{"compound": "ordered AlSe0.25S0.75", "space_group": "P-3m1", "system": "P-3m1-type order, 17% pairs of dissimilar atoms", "method": "PBE+D3(BJ)", "mean atomic volume [Å³/atom]": 22.2}
{"compound": "FeNiB2", "space_group": "Amm2", "method": "DFT-PBEsol", "density of states N(E) averaged over approximately EF ± 0.2 eV [states/eV per atom]": 0.420, "average band velocity magnitude at EF [10⁵ m/s]": 3.244, "spin polarization ratio near the Fermi energy [%]": 6.23, "maximum spin magnetic moment on a single atom [μ_B]": 1.148}